Computed values

According to r2SCAN, diffusion of the Si_Ir-Vac_Ir complex in fcc Ir in Fm3̄m has an energy barrier for three-dimensional migration of 1.70 eV, an energy at the top of the highest solute-atom jump of 0.08 eV, an activation energy of diffusion of 3.12 eV, a vacancy formation energy (VFE) of 1.58 eV and a binding energy between a solute atom and a vacancy (positive if favourable) of 0.16 eV. At the r²SCAN on a learned potential's paths level, migration of the O interstitial in Ca₆In₂O in Fm3̄m (path: the easiest) shows an activation energy for migration of 2.63 eV. At the r2SCAN level, migration of the N interstitial in tetragonal SrTiO₃ in I4/mcm (q=+3) shows an energy barrier for migration within the (0 0 1) plane of 0.32 eV and a 3D migration energy Em (upper bound) of 0.35 eV. At the HSE06 level, migration of the Ar interstitial in zinc blende GaSb (q=0) shows a migration barrier in all three dimensions of 1.31 eV. At the HSE06 level, diffusion of the Al_Zn-Vac_Zn complex in zinc blende ZnTe in F4̄3m (q=-1) shows an energy barrier for three-dimensional migration of 1.51 eV and an energy at the top of the highest solute-atom jump of 1.51 eV. According to HSE06, migration of the Be interstitial in zircon-type HfSiO₄ in I4₁/amd (q=+2) has a [0 0 1] migration barrier of 0.37 eV. At the RPA+ on r²SCAN's orbitals level, migration of the Mg interstitial in bixbyite Sc₂O₃ (q=+2) (remark: 1 of the search's elastic bands or relaxations gave no result, which could hide a lower path; this method missed its lab check) shows a migration barrier in all three dimensions of 1.63 eV. At the r²SCAN on a learned potential's paths level, P vacancy migration in KZnP in P6₃/mmc (ion charge: -3, path: the easiest) shows an activation energy for migration of 1.83 eV. At the r2SCAN level, migration of the K interstitial in ordered zinc blende InGaAs₂ (q=+1) shows a migration barrier in all three dimensions of 1.04 eV. At the r²SCAN+rVV10 on a learned potential's paths level, In vacancy migration in luzonite-type In₃GaAs₄ in P4̄3m (ion charge: 3, path: the easiest) shows an activation energy for migration of 1.58 eV. At the r²SCAN on a learned potential's paths level, Sc migration by the vacancy mechanism in ScGa3N4 in Cm (charge: 3, path: the easiest) shows an activation energy for migration of 0.96 eV. At the RPA+ on HSE06's orbitals level, migration of the In interstitial in wurtzite GaN (q=+3) (remark: In r2SCAN a form with the displaced host atom further from the guest, or the host further rearranged, lies up to 0.3 eV below the lowest compact form; this method missed its lab check) shows a (0 0 1) in-plane migration barrier of 1.11 eV. At the RPA+ on HSE06's orbitals level, O vacancy migration in wurtzite BeO (q=+2) (remark: not checked against measurements) shows a migration energy for a next-nearest-neighbour jump of 2.69 Å of 2.52 eV. According to HSE06, Sn migration by the interstitial mechanism in BAs (zinc-blende, charge +2) (remark: r2SCAN's barrier changed by +1.13 eV from the smaller supercell to the larger, so it may not be converged in the cell's size; In r2SCAN the search met a form with two or more host atoms on other elements' sites, 2.9 eV under the path's top; this method missed its lab check) has a migration barrier in all three dimensions of 3.10 eV. At the HSE06 level, migration of the Na interstitial in rhombohedral LaAlO₃ (q=+1) (remark: this method missed its lab check) shows a migration barrier in all three dimensions of 1.10 eV. At the HSE06 on a learned potential's paths level, migration of the Ca interstitial in rock salt CaO (ion charge: 2, path: the easiest) shows an activation energy for migration of 0.83 eV. At the CCSD(T) embedded in RPA+ level, migration of the Ni interstitial in zinc blende AlAs (q=0) (remark: It changes RPA+ by unusually much, and no larger region or basis confirmed that) shows a migration barrier in all three dimensions of 0.83 eV. According to r2SCAN, diffusion of the N_O-Vac_O complex in rhombohedral LiTaO₃ (q=+1) (remark: this method missed its lab check) has a (0 0 1) in-plane migration barrier of 1.85 eV. According to HSE06, migration of the Ag interstitial in zinc blende GaP (q=+1) has a migration barrier in all three dimensions of 0.40 eV. At the r2SCAN level, migration of the H interstitial in hexagonal La₂O₃ in P3̄m1 (q=+1) shows an energy barrier for migration within the (0 0 1) plane of 0.45 eV and a 3D migration energy Em (upper bound) of 0.63 eV. According to HSE06 on a learned potential's paths, Mg vacancy migration in wurtzite-derived MgGeN₂ (ion charge: 2, path: the easiest) has an activation energy for migration of 0.87 eV. According to r2SCAN, migration of the Hf interstitial in α-quartz SiO₂ in P3₂21 (q=+2) (remark: The lowest form's or the saddle's largest moves, in the smaller cell and then in HSE06, add up to over 0.8 Å, so HSE06's value is less sure; At the highest saddle the closed shell isn't the lowest electronic state) has a [0 0 1] migration barrier of 1.51 eV and a 3D migration energy Em (upper bound) of 2.45 eV. At the RPA+ on r²SCAN's orbitals level, migration of the Cl interstitial in θ-Al₂O₃ (q=+1) (remark: this method missed its lab check) shows a [0 1 0] migration barrier of 0.32 eV. According to RPA+ on HSE06's orbitals, migration of the H interstitial in zinc blende ZnSe (q=+1) (remark: this method missed its lab check) has a migration barrier in all three dimensions of 0.61 eV. According to HSE06, migration of the H interstitial in zinc blende GaAs (q=+1) has a migration barrier in all three dimensions of 0.69 eV. At the HSE06 level, diffusion of the Sn_C-Vac_C complex in diamond-cubic C in Fd3̄m (q=-2) (remark: r2SCAN's barrier changed by -0.90 eV from the smaller supercell to the larger, so it may not be converged in the cell's size) shows an energy barrier for three-dimensional migration of 10.14 eV and an energy at the top of the highest solute-atom jump of 10.14 eV. At the HSE06 level, Br migration by the interstitial mechanism in SnO in P4/nmm (tetragonal, charge -1) (remark: The lowest form's or the saddle's largest moves, in the smaller cell and then in HSE06, add up to over 0.8 Å, so HSE06's value is less sure) shows an energy barrier for migration within the (0 0 1) plane of 0.24 eV. According to RPA+ on r²SCAN's orbitals, migration of the Ar interstitial in bixbyite In₂O₃ (q=0) (remark: this method missed its lab check) has a migration barrier in all three dimensions of 2.49 eV. At the r2SCAN level, migration of the Ar interstitial in zinc blende BN (q=0) (remark: this method missed its lab check) shows a migration barrier in all three dimensions of 1.23 eV. According to RPA+ on r²SCAN's orbitals, migration of the C interstitial in garnet Y₃Al₅O₁₂ (q=+4) (remark: this method missed its lab check) has a migration barrier in all three dimensions of 2.19 eV. At the r2SCAN level, Br migration by the interstitial mechanism in HfO2 in Pca21 (polar orthorhombic, charge +1) shows a [1 0 0] migration barrier of 1.14 eV, an Em in the (0 1 0) plane (upper bound) of 1.45 eV and a 3D migration energy Em (upper bound) of 2.39 eV. At the HSE06 level, migration of the Si interstitial in diamond-cubic Ge in Fd3̄m (q=0) shows an energy barrier for three-dimensional migration of 0.63 eV.